bare W(110) surface, dicarbonyl(methylcyclopentadienyl)(nitrosyl)molybdenum adsorbed on a full inhibitor layer of butanethiol (bound by BuSH → C4H9S* + ½ H2; 6.1 per nm²), 1.48 nm² cell | r2SCAN+rVV10 | shortest distance from the molecule's H to an inhibitor's H: 2.29 Å | height of the precursor's Mo above the undisturbed layer's top heavy atom: 3.9 Å | net Bader charge of the adsorbed molecule: -0.08 e
bare (100) face of TiN, reaction [C6H6N]* + Ru(acac)2(CO)2 → [C6H6N]Ru(acac)2(CO)* + CO (Ru(acac)2(CO)2 = bis(acetylacetonato)dicarbonylruthenium) at a full inhibitor layer of aniline (bound by aniline → C6H6N* + ½ H2; 4.5 per nm²), less one molecule per cell,, 1.78 nm² cell | r2SCAN+rVV10 (remark: not checked against measurements) | transition-state energy (relative to the separated reactants): 1.92 eV | activation barrier (from the adsorbed state): 2.77 eV | reaction energy (from the separated reactants to the adsorbed products): 1.25 eV | reaction energy (from the separated reactants to the separated products): 1.37 eV
bare Cu(111) surface, reaction HfCp(OMe)3 → Hf(C5H5)(OMe)2* + OMe* (HfCp(OMe)3 = (cyclopentadienyl)trimethoxohafnium) at a full inhibitor layer of acetic acid (bound by AcOH → C2H3O2* + ½ H2; 6.7 per nm²), less one molecule per cell,, 1.48 nm² cell, gas at 10 Pa | transition-state theory on r2SCAN+rVV10 (remark: not checked against measurements; the inhibitors move aside, over an unknown barrier; with estimated vibrations) | Arrhenius activation energy of the reaction from the adsorbed state (250 °C): 0.84 eV | log10 of the prefactor of the reaction from the adsorbed state in s⁻¹ (250 °C): 10.5 | log10 of the rate constant of the reaction from the adsorbed state in s⁻¹ (250 °C): 2.4 | log10 of the reverse rate constant in s⁻¹ (250 °C): 3.1 | log10 of the forward rate per site in s⁻¹, ignoring the reverse reaction (250 °C): -5.0
bare Ru(0001) surface, reaction Ni(dmap)2 → C10H23N2NiO2* + H* (by C-H scission; Ni(dmap)2 = bis(1-dimethylamino-2-propoxo)nickel), 1.57 nm² cell | optB88-vdW//r2SCAN+rVV10 (remark: r2SCAN+rVV10 missed its lab check on barriers) | transition-state energy (relative to the separated reactants): -2.29 eV